Computed values

Calculations on a freestanding 0.59 nm thick membrane with (001) surface orientation, made of tantalum arsenide (TaAs) (space group I4$_{1}$md) (asymmetric slab of 4 atomic layers, ordered O adlayer (8.4 atoms/nm²) on the Ta-terminated top surface) with DFT (r2SCAN) yield a z(O) − z(highest film atom) of 1.00 Å and a closest contact distance from adsorbed oxygen to any tantalum atom of 1.99 Å.